formula, space group, case, functional, remark, result
cubic ordered Mg0.75Zn0.25O, Pm-3m, -4.5% axial strain in the [111] direction, PBEsol, -, theoretical band gap E_g 2.34 eV
rhombohedral Al7P5As2, R3m, -, PET-OMat-S (machine-learned potential), -, shear modulus (VRH average) 44.86 GPa; Hill-averaged Young's modulus 112.8 GPa; elastic tensor component C11 145.5 GPa; elastic tensor component C12 47.92 GPa; elastic tensor component C13 38.72 GPa; elastic tensor component C33 156.0 GPa
TiMo2AlC2 MAX phase, -, -, LDA, -, "near-Fermi-level density of states (DOS, window half-width ≈ 0.4 eV) 0.434 states/eV per atom"
tetragonal Ba2CuO2F2, I4/mmm, -, optB88-vdW, doubtful: it includes the strain energy of another functional's geometry, E_f -2.89 eV/atom
ZrSn3S6Se2, C2/m, -, PET-OMat-S (machine-learned potential), -, lowest optical-branch frequency at the BZ center (negative for an imaginary mode) 18.49 cm⁻¹
orthorhombic Hf2TiFe6Sn3, Immm, -, PET-OMat-S (machine-learned potential), -, average volume per atom 14.5 Å^3/atom
trigonal Cd3SeTe2, P3m1, -, sX-LDA, -, theoretical smallest direct gap 0.803 eV
LaPdNiP2, I-4m2, -, r²SCAN, -, electrical resistivity at 300 K 36.2 micro-ohm cm
rhombohedral LiIrBiAsO6, R3, -, r²SCAN+rVV10, -, hole conductivity effective mass (directional harmonic mean) 4.369 m0
SrCuGe3, I4mm, -, LDA, -, average volume per atom 18.9 Å^3/atom
tetragonal Ca2ZnPtN, P4/mmm, -, r²SCAN, -, "near-Fermi-level density of states (DOS, window half-width ≈ 0.2 eV) 0.421 states/eV per atom; shear modulus (VRH average) 41.86 GPa; Hill-averaged Young's modulus 107.1 GPa; elastic tensor component C11 140.6 GPa; elastic tensor component C12 34.78 GPa; elastic tensor component C13 52.70 GPa"
rhombohedral CsB2NbO6, R-3m, -, HSE06, -, theoretical smallest direct gap 3.756 eV
tetragonal Hf3FeRh2, P4/mmm, -, LDA, doubtful, magnetic moment per atom 0.11 μ_B/atom
orthorhombic Pb2Sn2Se3Te, Pmmm, -, mBEEF, -, average volume per atom 29.6 Å^3/atom
HfGaAl2, I4/mmm, -, r²SCAN, -, "calculated density 7.377 g/cc; nearest-neighbor distance averaged over all atoms 2.747 Å; cell parameter a 3.885 Å; c-axis lattice parameter 9.012 Å; ⟨d_NN⟩ (Hf site, 12-fold coordination) 2.899 Å"
orthorhombic ordered Ge0.75Si0.25O2, Cmmm, -, PBEsol, -, average volume per atom 9.0 Å^3/atom
tetragonal ordered AlSb0.5As0.5, P4/mmm, -1.2% axial strain in the [110] direction, r²SCAN+SOC, -, average volume per atom 20.9 Å^3/atom
tetragonal Li2TlPO4, I-42m, -1.5% axial strain in the [100] direction, LDA+SOC, -, E_strained − E_unstrained 0.461 meV atom⁻¹; uniaxial tensile stress (negative in compression) -0.838 GPa
AgAl2B6, P6/mmm, -, PBEsol, -, bulk modulus K 189 GPa
K5NaO2Po, P4/mmm, -, r²SCAN, -, E_f -1.13 eV/atom
KBa2InBr6, R3, -, r²SCAN, -, lowest optical-branch frequency at the BZ center (negative for an imaginary mode) 34.96 cm⁻¹; average electronic part of the relative permittivity 2.926; mean long-wavelength refractive index 1.710; double refraction (n_e − n_o) -0.027
monoclinic Cs2ZrCl4Br2, C2/m, -, HSE06, -, E_f -2.07 eV/atom
orthorhombic BaCaAg4Sn4, Cmmm, -, HSE12s, -, average volume per atom 26.2 Å^3/atom
orthorhombic yttrium oxyorthogermanate, Cmc21, -, r²SCAN, -, E_f -3.09 eV/atom